Computed values

Formula; Symmetry; System; Functional; Remark; Result
Ba₂Pt₂Zn; R3̄m, #166; on the lattice of Ba2Rh2Zn; r²SCAN; -; lowest zone-center optical phonon frequency (negative if imaginary) 44.55 cm^-1
LuPd₂Ge₂; I4/mmm, #139; -; r²SCAN; -; formation energy per atom -0.75 eV/atom
Ti₂Sn; P6₃/mmc, #194; -; MS0; -; formation energy per atom -0.44 eV/atom
Ta₂CoAl₃; R3̄m, #166; -; MACE-MPA-0 (machine-learned potential); -; lowest zone-center optical phonon frequency (negative if imaginary) 95.55 cm^-1
Ga₃AlP₃Sb; R3m, #160; -; PET-OMat-S (machine-learned potential); -; lowest zone-center optical phonon frequency (negative if imaginary) 46.46 cm^-1
W3Mo5; Im-3m; -; PET-OMat-S (machine-learned potential); -; formation energy per atom -0.01 eV/atom
InGa₄As₂Sb₃; Imm2, #44; -1% biaxial strain in the (001) plane; HSE06; -; calculated bandgap energy 0.45 eV
SrIn₂I₄; C2/m, #12; -1.6% biaxial strain in the (010) plane; r2SCAN+rVV10; -; "longest I bond length in the first coordination shell 3.626 Å; out-of-plane strain ε⊥ for the (010) orientation 1.406 %"
PdPtTe₂; C2/m, #12; -; optB88-vdW; -; cell volume per atom 23.1 Å³ per atom
Sr₂MnO₃; Immm, #71; on the lattice of Sr2CuO3; optPBE-vdW; -; "electronic DOS in a window of about ±0.2 eV centered on the Fermi energy 0.156 states/eV per atom; spin polarization P close to the Fermi level -20.18 %; maximum local spin moment 3.269 Bohr magnetons"
WAl₂; Cmcm, #63; at 1.5 GPa; HSE06; -; cell volume per atom 14.8 Å³ per atom
HfSnS₃Se; Cm, #8; -; HSE06+D3(BJ); -; calculated direct band gap 1.975 eV
Tl₂AsBi; I4̄2d, #122; -; HSE06; doubtful: it includes the strain energy of another functional's geometry; formation energy per atom 0.12 eV/atom
W₂TiMoTe₈; P6̄m2, #187; -0.75% uniaxial strain along [11-20]; rVV10; -; "electronic DOS in a window of about ±0.4 eV centered on the Fermi energy 0.327 states/eV per atom; strain energy per atom 0.391 meV/atom; applied uniaxial stress (σ > 0 for tension) -0.629 GPa"
ScCu₄In; F4̄3m, #216; -; HSE06; -; calculated bandgap energy 0.00 eV
Ba₂La₂Te₃S; Cm, #8; -; PET-OMAD-S (machine-learned potential); -; "transverse elastic wave velocity in the polycrystal 1.971 km s⁻¹; Debye temperature from elastic wave velocities 201.9 K"